According to MS2, Hf8C3N3 in Cm (Cm ordered phase, 67% dissimilar pairs) (remark: doubtful: it includes the strain energy of another functional's geometry) has an E_rel (reference: C2/m ordering, 33% unlike pairs) of -19.38 meV/atom.
At the SCAN level, Mo2HfN3 in C2/m (C2/m ordered phase, 50% dissimilar pairs) (remark: doubtful: it includes the strain energy of another functional's geometry) shows an E_rel (reference: C2/m ordering, 33% unlike pairs) of -41.00 meV/atom.